Simulation summary

formula  symmetry  system  theory  remark  result
monoclinic GeSn₂Se₆  C2/m  -  r2SCAN  -  calculated direct band gap 0.597 eV
monoclinic Al₆SbAsTe₄  C2/m  -  LDA  -  calculated band-gap energy 0.00 eV
orthorhombic TiVRhPt  Pmmm  -  r2SCAN+SOC  -  mean density of states in a window of roughly ±0.4 eV centred on E_F 1.058 states/eV per atom
trigonal CsTlTiF₆  P312  -  PBEsol  without LO-TO splitting  highest optical phonon frequency at Γ 572 cm⁻¹
tetragonal CaAl₃Au₄  P4/mmm  lattice parameters set to CaMg₃Au₄ values  HISS+SOC  -  mean density of states in a window of roughly ±0.2 eV centred on E_F 0.254 states/eV per atom
trigonal ScAlN₂  P3m1  at 7.5 GPa  r2SCAN  -  volume 11.9 Å³ per atom
tetragonal Pt₃Cd  P4/mmm  lattice parameters set to Pt₃Au values  r2SCAN  -  (ρλ)_ab 5.834 10⁻¹⁶ Ω m²; out-of-plane (c-axis) ρλ product 17.50 10⁻¹⁶ Ω m²
tetragonal Co₂HfSi₂  I4/mmm  +2% biaxial strain in (110), no Poisson relaxation  HSE06  -  wavenumber of the lowest-lying optical phonon at the Brillouin zone centre (negative if imaginary) 122.4 cm⁻¹
monoclinic LaTe₂ (lanthanum ditelluride)  C2/m  +1.5% strain along the [100] axis, no transverse cell relaxation  PBEsol  without LO-TO splitting  highest optical phonon frequency at Γ 148 cm⁻¹
cubic Mg₂ScNbO₆  Fm3̄m  -  BEEF-vdW  -  ΔE_f -2.45 eV atom⁻¹
trigonal NaBaLaI₆  P3  -  HSE06  -  calculated band-gap energy 3.85 eV
tetragonal K₂NaAgO₂  P4̄m2  -  r2SCAN  doubtful  mean clamped-ion dielectric constant 3.928; static refractive index n(0) averaged over directions 1.982
rhombohedral Sc₅In₃N₈  R3̄m  -  PET-MAD-S 1.6 (machine-learned potential)  -  ΔE_f -1.36 eV atom⁻¹
ZrPt2S2Te4  P3m1  +2.25% biaxial strain in the (0001) plane, other dimensions held  r2SCAN+rVV10  without LO-TO splitting  highest optical phonon frequency at Γ 286 cm⁻¹
rhombohedral ZrNb₃C₃  R3m  at 3 GPa  r2SCAN  doubtful: the average over energy may be far from the value at the Fermi level itself, and can even change the other way  mean density of states in a window of roughly ±0.2 eV centred on E_F 0.632 states/eV per atom
MgCuP  P4/nmm  -  OFR2  -  structural energy difference relative to the F4̄3m form -42.10 meV atom⁻¹